formula & space group & theory & c44 [GPa] & largest normal-mode wavenumber at the simulation cell's Brillouin-zone center [cm-1] & Voigt-Reuss-Hill Poisson ratio ν_VRH & isotropic aggregate VP [km/s] & transverse acoustic velocity vT in polycrystalline form [km/s] & θD^el [K] \\
\hline
Cs3BS3 & P63/m & MACE-MPA-0 (machine-learned potential) & 3.37 & 739.2 & 0.257 & 2.042 & 1.168 & 103.0 \\